Calculated properties

| Formula | Symmetry | Case | Theory | Result |
|---|---|---|---|---|
| Mn₂S₄Ti | Cm, monoclinic | +0.8% (001) biaxial strain | r²SCAN | maximum distance from S to its first-shell neighbors 2.674 angstrom; out-of-plane strain normal to (001) -0.532 % |
| Cr₅RbS₈ | C2/m, monoclinic | +1% (001) biaxial strain | r²SCAN | maximum distance from S to its first-shell neighbors 2.547 angstrom; out-of-plane strain normal to (001) -0.659 % |
| Cu2ZnGeSTe3 | Amm2 | at 6 GPa | r²SCAN | maximum distance from S to its first-shell neighbors 2.362 angstrom; volumetric change -8.171 % |
| indium(III) sulfide | Cc, monoclinic | -3% uniaxial strain parallel to [010] | HSE06 | maximum distance from S to its first-shell neighbors 2.740 angstrom; strain averaged over the two transverse directions 1.326 % |
| BiInS₂ | C2/m, monoclinic | pressurized to 1.5 GPa | PBEsol | maximum distance from S to its first-shell neighbors 2.740 angstrom; volumetric change -2.482 % |
| Ag2SnS2Te | Cmc21 | - | HSE06 | maximum distance from S to its first-shell neighbors 2.580 angstrom |
| ordered Zn₀.₄Cd₀.₆Se₀.₁S₀.₁Te₀.₈ | P1, triclinic | - | r²SCAN | maximum distance from S to its first-shell neighbors 2.600 angstrom |
| CsNpCuS3 | Cmcm | +1% uniaxial strain along [010] | PBEsol | maximum distance from S to its first-shell neighbors 2.642 angstrom; strain averaged over the two transverse directions -0.153 % |
| In2Ga2SSe3 | Pm | -3.6% biaxial strain in the (001) plane | HSE06+D3 | maximum distance from S to its first-shell neighbors 2.524 angstrom |
| sulphur dioxide | Aea2, orthorhombic | - | HSE06+D3 | maximum distance from S to its first-shell neighbors 1.423 angstrom |
| C₆Cl₂N₂S₄ | P2₁/c, monoclinic | pressurized to 6 GPa | r2SCAN+D3(BJ) | maximum distance from S to its first-shell neighbors 1.718 angstrom; volumetric change -18.59 % |
| ordered WSe₁.₂₅S₀.₇₅ | Cm, monoclinic | +0.75% uniaxial strain parallel to [010] | r2SCAN+D3(BJ) | maximum distance from S to its first-shell neighbors 2.414 angstrom; strain averaged over the two transverse directions -0.135 % |
| PdNb2S6 | C2/m | at 0.5 GPa | r2SCAN+D3(BJ) | maximum distance from S to its first-shell neighbors 2.605 angstrom; volumetric change -1.238 % |
| C₄N₅S₃ | P-1, triclinic | pressurized to 1 GPa | r2SCAN+D3(BJ) | maximum distance from S to its first-shell neighbors 1.723 angstrom; volumetric change -5.116 % |
| C₁₀H₈N₂S₂ | P2₁/c, monoclinic | pressurized to 6 GPa | HSE06+D3 | maximum distance from S to its first-shell neighbors 1.728 angstrom; volumetric change -21.86 % |
| Pb₇S₅Se₂ | C2/m, monoclinic | +3% (001) biaxial strain | HSE06 | maximum distance from S to its first-shell neighbors 3.093 angstrom; out-of-plane strain normal to (001) -2.473 % |
| NbSTe | Cm, monoclinic | pressurized to 1.5 GPa | r2SCAN+rVV10 | maximum distance from S to its first-shell neighbors 2.527 angstrom; volumetric change -3.809 % |
| NbS3-I | P-1 | -1.6% biaxial strain in the (001) plane | HSE06+D3 | maximum distance from S to its first-shell neighbors 2.617 angstrom; out-of-plane strain normal to (001) 0.993 % |
| AgCd2GaS4 | Pmn21 | -1.5% biaxial strain in the (001) plane | r²SCAN | maximum distance from S to its first-shell neighbors 2.559 angstrom; out-of-plane strain normal to (001) 1.343 % |
| NbS₄Se₂Sn₂ | C2/m, monoclinic | +0.75% (001) biaxial strain | r2SCAN+D3(BJ) | maximum distance from S to its first-shell neighbors 2.629 angstrom; out-of-plane strain normal to (001) -0.366 % |
| BaCuOS | Pmmm, orthorhombic | - | r²SCAN | maximum distance from S to its first-shell neighbors 2.182 angstrom |